With DFT (PBEsol), we obtain for CdZnAlGa$_3$O$_8$ [#160] (remark: doubtful) a hole effective mass m$_h$* harmonically averaged over directions of 0.997 m_0.
With vdW-DF-C09, we obtain for In$_2$Te$_5$ (diindium pentatelluride) [#87] a hole effective mass m$_h$* harmonically averaged over directions of 0.262 m_0, a Voigt–Reuss–Hill shear modulus of 13.70 GPa, a VRH-averaged elastic modulus E of 35.00 GPa, an elastic tensor component C$_{11}$ of 56.11 GPa, an elastic tensor component C$_{12}$ of 13.43 GPa and an elastic tensor component C$_{13}$ of 10.52 GPa.
With rev-vdW-DF2, we obtain for Hf$_2$Sn$_2$S$_3$Se$_5$ [#8] a hole effective mass m$_h$* harmonically averaged over directions of 0.517 m_0.
With PBE+D3(BJ), we obtain for a 2D slab of Bi$_3$SbSeTe$_5$ [#8] (2L) a hole effective mass m$_h$* harmonically averaged over directions of 0.284 m_0.
With DFT (PBEsol), we obtain for SnGeSi$_2$O$_8$ [#5] (remark: doubtful) a hole effective mass m$_h$* harmonically averaged over directions of 3.416 m_0.
Calculations on a 2D slab of PbGe$_3$Se$_4$ with DFT (PBE) yield a hole effective mass m$_h$* harmonically averaged over directions of 0.262 m_0 and an alloy formation energy referenced to the corresponding GeSe and PbSe sheets of 15.41 meV per atom.
With MS2, we obtain for AlNbAs2Br2 [Pm] a hole effective mass m$_h$* harmonically averaged over directions of 0.716 m_0.
Calculations on a 2D slab of PbI$_2$ (lead diiodide) [#64] (3L) with rev-vdW-DF2 (remark: doubtful) yield a hole effective mass m$_h$* harmonically averaged over directions of 0.970 m_0.
With r2SCAN meta-GGA, we obtain for Lu3AlO6 [R-3] a hole effective mass m$_h$* harmonically averaged over directions of 2.076 m_0, a Voigt–Reuss–Hill shear modulus of 80.58 GPa, a VRH-averaged elastic modulus E of 209.9 GPa, an elastic tensor component C$_{11}$ of 312.1 GPa, an elastic tensor component C$_{12}$ of 109.8 GPa and an elastic tensor component C$_{13}$ of 130.1 GPa.
With DFT (PBEsol), we obtain for MgZnCd2O4 [Amm2] a hole effective mass m$_h$* harmonically averaged over directions of 0.255 m_0, a Voigt–Reuss–Hill shear modulus of 26.54 GPa, a VRH-averaged elastic modulus E of 74.03 GPa, a largest normal-mode wavenumber at the simulation cell's Brillouin-zone center of 517.7 cm^-1, a formation energy referenced to the Amm2 phases of MgZn$_3$O$_4$ and MgCd$_3$O$_4$ of 3.402 meV per atom and a polycrystalline Poisson's ratio ν (Hill average) of 0.395.
Calculations on Cd4ZnHgSSe5 [P1] with r2SCAN meta-GGA yield a hole effective mass m$_h$* harmonically averaged over directions of 0.238 m_0 and a formation energy referenced to the Cm phases of Cd$_4$Hg$_2$SSe$_5$ and Cd$_4$Zn$_2$SSe$_5$ of -1.973 meV per atom.
Calculations on RuSeTe [#31] with RPBE yield a hole effective mass m$_h$* harmonically averaged over directions of 0.627 m_0.
Calculations on Zn8S4Se3Te [Pm] with r2SCAN+D4 yield a hole effective mass m$_h$* harmonically averaged over directions of 0.349 m_0.
With DFT (PBE), we obtain for SiCO$_4$ [#20] a hole effective mass m$_h$* harmonically averaged over directions of 1.944 m_0.
Calculations on the magnesium cadmium cobalt oxide MgCdCo$_4$O$_8$ [#216] with PBEsol+U (remark: doubtful) yield a hole effective mass m$_h$* harmonically averaged over directions of 3.637 m_0.
Calculations on a 2D slab of BiTeI (bismuth telluride iodide) [#186] (2L) with rVV10 yield a hole effective mass m$_h$* harmonically averaged over directions of 0.871 m_0.
Calculations on ordered Na$_{0.75}$Li$_{1.25}$Se [#215] with r2SCAN+D3(BJ) yield a hole effective mass m$_h$* harmonically averaged over directions of 0.749 m_0, a Voigt–Reuss–Hill shear modulus of 15.73 GPa, a VRH-averaged elastic modulus E of 40.73 GPa, a largest normal-mode wavenumber at the simulation cell's Brillouin-zone center of 385.7 cm^-1, a polycrystalline Poisson's ratio ν (Hill average) of 0.294 and an aggregate compressional wave velocity V$_P$ of 4.373 km s⁻¹.
Calculations on a 2D slab of HgSbSe$_2$S with GLLB-SC yield a hole effective mass m$_h$* harmonically averaged over directions of 0.318 m_0.
Calculations on a 2D slab of ordered MoS$_{1.5}$Se$_{0.5}$ [#6] (1L) with r2SCAN meta-GGA (remark: doubtful) yield a hole effective mass m$_h$* harmonically averaged over directions of 3.149 m_0.
With PBE+SOC, we obtain for BaPCl [#9] a hole effective mass m$_h$* harmonically averaged over directions of 1.133 m_0.
With DFT (PBE), we obtain for Zn$_3$Tl$_3$AlGa$_2$O$_{12}$ [#8] (remark: doubtful) a hole effective mass m$_h$* harmonically averaged over directions of 1.116 m_0.
With PBE+D3(BJ), we obtain for a sheet of Ta2Se5 [Pmmn] (2 layers) a hole effective mass m$_h$* harmonically averaged over directions of 0.482 m_0.
Calculations on In$_5$GaAs$_2$P$_4$ [#6] with DFT-LDA (remark: doubtful: the gap is so narrow that the bands may be inverted) yield a hole effective mass m$_h$* harmonically averaged over directions of 0.059 m_0.
Calculations on a 2D slab of rhombohedral bismuth triselenide [#166] (3L) with PBE+D3(BJ) (remark: doubtful) yield a hole effective mass m$_h$* harmonically averaged over directions of 1.938 m_0.
Calculations on In5GaSe6 [Cm] with r2SCAN+D3(BJ) yield a hole effective mass m$_h$* harmonically averaged over directions of 0.237 m_0.
Calculations on Te$_4$Se$_5$ [#1] with r2SCAN meta-GGA (remark: doubtful) yield a hole effective mass m$_h$* harmonically averaged over directions of 0.299 m_0.
With DFT (PBE), we obtain for Al$_6$As$_2$PSb$_3$ [#8] a hole effective mass m$_h$* harmonically averaged over directions of 0.212 m_0.
Calculations on TiZrSnSiO$_8$ [#2] with r2SCAN meta-GGA yield a hole effective mass m$_h$* harmonically averaged over directions of 1.818 m_0.
With PBE+rVV10L, we obtain for the scandium gallium aluminum oxide Sc$_2$GaAlO$_6$ [#146] (remark: doubtful) a hole effective mass m$_h$* harmonically averaged over directions of 1.289 m_0.
With DFT-LDA, we obtain for antifluorite Na2Se [Fm-3m] (remark: doubtful) a hole effective mass m$_h$* harmonically averaged over directions of 0.696 m_0.
With DFT (PBEsol), we obtain for ordered Hf$_{0.5}$Zr$_{0.5}$O$_2$ [#88] (remark: doubtful) a hole effective mass m$_h$* harmonically averaged over directions of 1.613 m_0.
Calculations on CdZn$_4$S$_4$Se [#160] with DFT (PBE) yield a hole effective mass m$_h$* harmonically averaged over directions of 0.343 m_0.